Computed values

Task: estimate the r2SCAN result for the bcc Nb Σ11[1-10](332) symmetric tilt GB.
Answer: site-to-nucleus distance of the largest interstitial site 2.00 angstrom

Task: estimate the r2SCAN+rVV10 result for an N atom (bonded to H and 2 C) of gaseous N,N'-dimethylacetamidine (HMe-amd) (single molecule in vacuum).
Answer: N–H bond length 1.00 angstrom, shortest N-C bond distance 1.37 angstrom and maximum bond distance r_max(N–C) 1.45 angstrom

Q: What does rev-vdW-DF2 give for CCHCHCHCCHCHC adsorbed on Rh(111) precovered with 6.0 O per nm² (1.01 nm² cell) (remark: the layer rearranges into a higher form than its reference, and a lower one may exist)?
A: The shortest C-Rh distance (adsorbate C, surface Rh) is 1.95 angstrom and the longest intra-adsorbate C-C bond length is 1.50 angstrom.

Q: What does r2SCAN-D4/SMD//B3LYP-D4 give for the aqueous cleavage of the Si-O bond of SiF2-O in the ring SiF2O(SiH2O)4 (a cluster model of SiO2) by OH⁻ (3 further explicit waters, etchant at 1 mol/L, associative path) (remark: this method missed its lab check)?
A: The ΔG‡ at 25 °C (maximum rise in G from the reactants or any prior minimum) is 55.1 kJ mol⁻¹ and the log10 of the pseudo-first-order Eyring rate constant per bond in s⁻¹ at 25 °C and 1 mol/L etchant is 3.1.

Q: What does HSE06 on r2SCAN geometries give for an O atom (of a hydroxyl; neighbours Ga at 1.94 Å (which has 4 O), Zn at 2.19 Å (5 O), Zn at 2.31 Å (4 O); H at 0.973 Å; 0.97 Å from the defect) at interstitial H (charge +1; as a hydroxyl; nearest metals Zn at 2.4 Å, Ga at 2.5 Å, In at 2.7 Å, Zn at 2.8 Å and Ga at 3.1 Å) in amorphous InGaZnO_x (In/Ga/Zn molar ratio 2/1/1) (remark: such values missed their lab check; a learned potential made the glass)?
A: The nuclear quadrupole coupling constant C_Q of ¹⁷O is -5.96 MHz and the asymmetry parameter of the nuclear quadrupole interaction is 0.76.

Task: estimate the PBEsol on rescaled r2SCAN geometries result for a free-standing 0.79 nm diameter [2-1-10] nanowire of VSi2 (P6222) (18 atoms per repeat, as V6Si12) (remark: not checked against measurements; partly reconstructed from the ideal cut).
Answer: energy per atom relative to the bulk crystal at 0 K 0.956 eV atom⁻¹ and surface excess energy based on nominal area at 0 K 2.44 J/m^2

Q: What does HSE06 give for interstitial fluorine adjacent to interstitial hydrogen in bixbyite In2O3 (Ia-3, #206) (charge +1, spin 1/2, about C1 symmetry, nucleus: H with 1 O at 0.98 Å, part of the defect, 7.44 Å from the atom with the most spin) (remark: the defect's images may have set the spin's place)?
A: The eigenvalue of A(¹H) closest to zero is -0.35 MHz, the middle principal ¹H HFC value by magnitude is -0.51 MHz and the largest-magnitude principal value of the ¹H hyperfine tensor is 0.75 MHz.

Q: What does scalar-relativistic LDA give for the sulfur–zinc neutral-atom pair in isolation (lowest-lying state found, measured from the free-atom dissociation limit) (remark: not checked against measurements)?
A: The V(r = 1.1 Å) is 38.72 eV, the V(r = 1.2 Å) is 23.99 eV, the V(r = 1.3 Å) is 14.21 eV, the V(r = 1.4 Å) is 7.718 eV, the V(r = 1.5 Å) is 3.479 eV and the V(r = 1.6 Å) is 0.794 eV.

Task: estimate the ωB97M-V//ωB97X-D3(BJ) result for the gas-phase dissociation PbMe⁺ → Pb⁺ + CH3 (remark: not checked against measurements).
Answer: E_diss at 0 K 1.81 eV

Q: What does PW6B95-D3(BJ)//ωB97X-D3(BJ) give for the gas-phase reaction HfI4 + cyclo[OSiH2OSiH2] → Hf(OSiH2OSiH2I)I3 (second reactant: a molecular model of a siloxane ring of two Si; surface modeled: silica) (remark: not checked against measurements; the new group bends back onto the metal, which a surface may not allow; the bond is only partly broken in the product)?
A: The ΔH_r(T = 298 K) is -126.4 kJ mol⁻¹.

Task: estimate the r2SCAN+rVV10 result for HfCp(NMe2)3 adsorbed on β-Si3N4(0001) with 6.0 F and 6.0 NH per nm² (coverage 0.67 per nm², intact).
Answer: smallest interatomic distance between non-bonded adsorbate Hf and surface F atoms 3.67 angstrom, largest change in Hf-C bond length on adsorption -0.036 angstrom and largest change in C-N bond length on adsorption -0.012 angstrom

Task: estimate the ωB97M(2)//PBE0-D3(BJ) result for the gas-phase reaction CF3CHCHC(CF3)O → CF2CCHC(CF3)O + HF (remark: the same calculation in ωB97M-V missed its lab check on main-group barriers).
Answer: activation enthalpy of an individual reaction step at 298 K 317.9 kJ mol⁻¹

Q: What does HSE06 ΔSCF on r2SCAN+rVV10 geometries give for a surface O atom (bonded to Ga and In, and to Zr of the adsorbate; 0.4 Å below the adsorbate-free surface's top heavy atom) beside reacted Zr(NMe2)4 (turned into C8H25N4Zr (with H from the slab, on Ga and O)) on a-InGaZnO4 (6.9 OH/nm²) (surface concentration Γ = 0.86 nm⁻²) (remark: its lab check passed, but had no case like this; one small patch, and a learned potential made the glass; the surface is metastable, as it has a lower form; other products may be lower)?
A: The O 1s XPS binding energy referred to the vacuum level of the surface before adsorption and calibrated to a single measured peak is 534.51 eV and the O 1s core-level shift with respect to the substrate line is -0.02 eV.

Task: estimate the r2SCAN+rVV10 on rescaled rev-vdW-DF2 geometries result for substitutional Cl at a site 2.3 Å below the Ru(10-11) surface (remark: the same calculation in rev-vdW-DF2 missed its lab check on pure metals).
Answer: formation energy of substitutional Cl on the Ru site relative to HCl(g) − 1/2 H2(g) and Ru(s) 4.78 eV and segregation energy relative to the equivalent site 4.4 Å below the surface (negative if this site is favored) 0.19 eV

Task: estimate the RPBE//r2SCAN+rVV10 result for the reaction S(g) → S(surface) on bare Mo(110) following sulfur adsorption, 7.2 × 10¹⁴ cm⁻² S added (0.84 nm² surface cell) (remark: r2SCAN+rVV10 missed its lab check).
Answer: cumulative average reaction energy up to this coverage, starting from zero -5.46 eV

Task: estimate the B3LYP-D4/C-PCM result for the aqueous cleavage of the Si-N bond of Si(NH2)3-NHBH2 (a cluster model of SiBN) by HF with H3O⁺ (3 further explicit waters, etchant at 1 mol/L, its parts already together, associative path) (remark: this method missed its lab check; probably overstates the barrier, as another protonated group would leave first; ωB97M-V's Si-N barriers are far below those from measured etch rates).
Answer: Gibbs free energy increase at 25 °C between the two points that define the ωB97M-V barrier 113.8 kJ mol⁻¹

Task: estimate the ωB97M-V//PBE0-D3(BJ) result for gaseous CoCl2(PH3).
Answer: broken-symmetry doublet–quartet energy difference, E(BS doublet) − E(quartet) 59.0 kJ mol⁻¹

Task: estimate the non-spin-polarized r2SCAN+rVV10//rev-vdW-DF2 in VASP result for BBB* decomposition to B2* + B* on NiSi2(111) (remark: the same calculation in rev-vdW-DF2 missed its lab check; these minima needn't be the lowest).
Answer: forward activation energy from the local minimum immediately preceding the transition state 0.758 eV and barrier of the reverse reaction from the nearest minimum on the product side of the transition state 0.452 eV

Q: What does HSE06 on r2SCAN+rVV10 geometries give for the polar o-phase of Hf0.5Zr0.5O2 (Pca2₁) (in-plane cell vectors of the polar phase's (111) plane scaled by +3% biaxial strain, own orientation of lowest energy, one special quasi-random Hf16Zr16O64 cell) (remark: not checked against measurements)?
A: The relative energy with respect to the ferroelectric Pca2_1 film is 0.0 meV per formula unit.

Task: estimate the B2GP-PLYP-D3(BJ)//ωB97X-D3(BJ) result for gaseous FeH(CO)3⁻ (triplet, anion of: tricarbonylhydridoiron) (remark: the singlet is spin-contaminated, so the true gap may differ much; a ground state's spin is unsure; spin-contaminated).
Answer: E(singlet) − E(triplet) -0.49 eV

Task: estimate the HSE06 result for wurtzite AlN:Sc with 16.7% cation substitution and Sc columns running along the c axis (fully relaxed Al40Sc8N48 supercell) (remark: this method missed its lab check).
Answer: theoretical electronic band gap (counting any defect levels) 4.9 eV

Task: estimate the LDA result for rutile TiO2 with 2 Nd for Ti and 1 O vacancy in 16 formula units (lowest arrangement found, stress-free, space group P1, the ideal rutile cell's axes a ≤ b) (remark: the same calculation in PBEsol on the r2SCAN+rVV10 structure missed its lab check; the rutile cell is partly reconstructed; the rutile cell can't hold a distortion that may lower it).
Answer: optical dielectric constant along the a axis 6.23, electronic dielectric constant ε_∞ along b 6.30 and clamped-ion dielectric constant in the c direction 7.13

Q: What does r2SCAN+rVV10 give for the reaction AsH3(g) → AsH2* + H* (dissociative adsorption; AsH2 goes to the Si atom and H to the Ge atom) at two neighbouring rebonded atoms at a step's foot (bare Si and bare Ge) on otherwise H-passivated Si(001)-2×1 surface with rebonded SB steps (4.73 nm² surface cell)?
A: The As-Si bond length of the newly formed bond in the product is 2.38 angstrom and the H-Ge bond length of the newly formed bond in the product is 1.54 angstrom.

Q: What does ωB97M-V/SMD//B3LYP-D4 give for Si(GeH3)(OH)2-GeH3 in water (starting species, no attack yet on the dash-marked bond)?
A: The Wiberg bond index (WBI) for the Si-Ge bond to the departing group is 0.91, the IAO charge on the central Si atom is 1.14 e, the IAO charge on the leaving Ge is 0.15 e, the highest occupied molecular orbital (HOMO) energy is -9.090 eV and the E_LUMO (possibly a diffuse state) is 0.843 eV.

Q: What does r2SCAN with semicore states give for a Zn atom (bonded to 5 O at 1.96 to 2.39 Å) in indium zinc oxide (amorphous, 1 In per 3 Zn) (defect-free quenched configuration #2) (remark: such values missed their lab check; a learned potential made the glass)?
A: The ⁶⁷Zn quadrupolar coupling constant C_Q is 21.6 MHz.

Q: What does ωB97X-D3(BJ) give for gaseous InMe2(NHMe)⁻ (doublet, anion of: dimethyl(methylamido)indium)?
A: The net atomic charge of indium in the Hirshfeld scheme is 0.13 e, the Hirshfeld charge q(CH3) of each methyl ligand is -0.35 e, the Hirshfeld charge on the methylamido ligand is -0.43 e, the unpaired spin population on indium from Hirshfeld analysis is 0.71, the Hirshfeld spin population of each methyl group bound to the central atom is 0.1 and the Hirshfeld spin population on the methylamido ligand is 0.10.

Task: estimate the TASK on r2SCAN geometries result for GaAs (F-43m) with Zn on 3.7% of the Ga sites (8.1×10²⁰ cm⁻³) (periodic array of neutral dopants, at the undoped r2SCAN lattice, no spin-orbit coupling) (remark: not checked against measurements).
Answer: theoretical band gap E_g of the undoped host 1.543 eV

Task: estimate the transition-state theory on ωB97M-V//r2SCAN+rVV10 result for the reaction O-[C5H13O2Si]* + HfI4 → O-HfI3* + [C5H13O2Si]I at a full inhibitor layer of trimethoxy(propyl)silane (bound by Si(nPr)(OMe)3 + H* → SiC5H13O2* + CH4O; 2.8 per nm²), less one molecule per cell, on a-SiO2 (4.1 OH/nm²) (supercell area 1.45 nm², p_gas = 10 Pa) (remark: not checked against measurements; one patch of a glass that a learned potential made; the slab has a lower form; with estimated vibrations).
Answer: log10 of the forward rate constant from the adsorbed state (s⁻¹) at 250 °C -8.0

Task: estimate the ωB97M-V//ωB97X-D3(BJ) result for the gas-phase dissociation Ru(CO)3(NCMe)⁺ → Ru(CO)2(NCMe) + CO⁺ (NCMe: acetonitrile) (remark: not checked against measurements; far from the other functionals).
Answer: E_diss at 0 K 9.54 eV

Q: What does DD-RSH-CAM give for interstitial carbon in α-GeSe (Pnma, #62) (remark: a charge may not be stable; a lower state may be missing; a further charge may be stable; this method missed its lab check)?
A: The q_max (stable charge states) is 2 e.

Q: What does PBE0-D3(BJ)/SMD//B3LYP-D4 with 12 explicit outer waters give for the aqueous complexation reaction [Ga(H2O)6]³⁺ + C2H2N3⁻ = [Ga(C2H3N3)(OH)(H2O)4]²⁺ + H2O (ligand, in any protonation state: 1,2,4-triazole) (remark: the same calculation in ωB97M-V/SMD missed its lab check; the method's mean absolute error on like measurements is 2.2 log units)?
A: The decadic logarithm of the complexation constant at 25 °C is 8.8.

Q: What does binary-encounter-Bethe (BEB) theory on Hartree-Fock orbitals with an ωB97M-V threshold give for gaseous FeF(CO)4 (name: tetracarbonylfluoroiron) (remark: not checked against measurements; its ionization threshold is unsure; Hartree-Fock's electronic state may differ from DFT's)?
A: The total electron-impact ionization cross section Q_ion(10 eV) is 0.139 Å², the total electron-impact ionization cross section Q_ion(12 eV) is 0.285 Å², the total electron-impact ionization cross section Q_ion(15 eV) is 0.579 Å², the total electron-impact ionization cross section Q_ion(20 eV) is 1.93 Å², the total electron-impact ionization cross section Q_ion(30 eV) is 5.99 Å² and the total electron-impact ionization cross section Q_ion(50 eV) is 10.5 Å².